{"compound": "CuYLa", "space_group": "I4mm, no. 107", "method": "r2SCAN", "interband imaginary permittivity ε″ at 0.5 eV": 64, "interband imaginary permittivity ε″ at 0.75 eV": 59, "interband imaginary permittivity ε″ at 1 eV": 46, "interband imaginary permittivity ε″ at 1.25 eV": 32, "interband imaginary permittivity ε″ at 1.5 eV": 29, "interband imaginary permittivity ε″ at 2 eV": 15}
{"compound": "Al7Rh4La3", "space_group": "C2/m, no. 12", "method": "r2SCAN", "interband imaginary permittivity ε″ at 3 eV": 12, "interband imaginary permittivity ε″ at 5 eV": 8.4}
{"compound": "Ca2Ni2Rh", "space_group": "Immm", "method": "r2SCAN", "interband imaginary permittivity ε″ at 3 eV": 10, "interband imaginary permittivity ε″ at 5 eV": 4.7}
{"compound": "Y3BC3", "space_group": "P4/mmm, no. 123", "method": "r2SCAN", "interband imaginary permittivity ε″ at 3 eV": 7.8, "interband imaginary permittivity ε″ at 5 eV": 6.9}
{"compound": "Zn5Ir6Si", "space_group": "Immm, no. 71", "method": "r2SCAN", "interband imaginary permittivity ε″ at 3 eV": 13, "interband imaginary permittivity ε″ at 5 eV": 6.2}
{"compound": "lutetium dodecaboride (LuB12)", "space_group": "Fm-3m, no. 225", "method": "r2SCAN", "interband imaginary permittivity ε″ at 3 eV": 9.4, "interband imaginary permittivity ε″ at 5 eV": 6.4}
{"compound": "Pd3NaO4", "space_group": "Pm-3n, no. 223", "method": "r2SCAN", "interband imaginary permittivity ε″ at 0.5 eV": 30, "interband imaginary permittivity ε″ at 0.75 eV": 20, "interband imaginary permittivity ε″ at 1 eV": 8.2, "interband imaginary permittivity ε″ at 1.25 eV": 4.7, "interband imaginary permittivity ε″ at 1.5 eV": 8.6, "interband imaginary permittivity ε″ at 2 eV": 11}
{"compound": "BeRu2Ta", "space_group": "Fm-3m, no. 225", "method": "r2SCAN", "interband imaginary permittivity ε″ at 0.5 eV": 78, "interband imaginary permittivity ε″ at 0.75 eV": 19, "interband imaginary permittivity ε″ at 1 eV": 4.5, "interband imaginary permittivity ε″ at 1.25 eV": 4.3, "interband imaginary permittivity ε″ at 1.5 eV": 11, "interband imaginary permittivity ε″ at 2 eV": 19}
{"compound": "Zn3Pd3Mg", "space_group": "R-3m, no. 166", "method": "r2SCAN", "interband imaginary permittivity ε″ at 0.5 eV": 92, "interband imaginary permittivity ε″ at 0.75 eV": 66, "interband imaginary permittivity ε″ at 1 eV": 38, "interband imaginary permittivity ε″ at 1.25 eV": 28, "interband imaginary permittivity ε″ at 1.5 eV": 18, "interband imaginary permittivity ε″ at 2 eV": 7.9}
{"compound": "Mg2Au8Ge", "space_group": "Immm", "method": "r2SCAN", "interband imaginary permittivity ε″ at 3 eV": 7.9, "interband imaginary permittivity ε″ at 5 eV": 4.8}
{"compound": "Pd5Au5Zn2", "space_group": "C2/m", "method": "r2SCAN", "interband imaginary permittivity ε″ at 3 eV": 9.8, "interband imaginary permittivity ε″ at 5 eV": 5.5}
{"compound": "TaRu3", "space_group": "Imm2", "method": "r2SCAN", "interband imaginary permittivity ε″ at 3 eV": 25, "interband imaginary permittivity ε″ at 5 eV": 15}